First-principles data

[r²SCAN with spin-orbit coupling] IF5 (I4): spin splitting at the valence edge in r2SCAN = 1 meV, Rashba coefficient of the valence edge in r2SCAN = 0.01 eV Å, spin splitting at the conduction edge in r2SCAN = 58 meV, valley splitting of the valence edge in r2SCAN = 0.000 meV
[r²SCAN with spin-orbit coupling] trigonal Bi₂Mg₂Ra (P3̄m1): spin splitting at the valence edge in r2SCAN = 0.000 meV, Rashba coefficient of the valence edge in r2SCAN = 0.00 eV Å, spin splitting at the conduction edge in r2SCAN = 0.000 meV, Rashba coefficient of the conduction edge in r2SCAN = 0.00 eV Å, valley splitting of the valence edge in r2SCAN = 0.000 meV
[r²SCAN with spin-orbit coupling] tetragonal HfPb₂O₆ (P4₂/mnm): spin splitting at the valence edge in r2SCAN = 0.000 meV, Rashba coefficient of the valence edge in r2SCAN = 0.00 eV Å, spin splitting at the conduction edge in r2SCAN = 0.000 meV, Rashba coefficient of the conduction edge in r2SCAN = 0.00 eV Å, valley splitting of the valence edge in r2SCAN = 0.000 meV
[r²SCAN with spin-orbit coupling] rhombohedral SnNa₂Cl₆ (R3): spin splitting at the valence edge in r2SCAN = 19 meV, spin splitting at the conduction edge in r2SCAN = 0.000 meV, Rashba coefficient of the conduction edge in r2SCAN = 0.00 eV Å, valley splitting of the valence edge in r2SCAN = 19 meV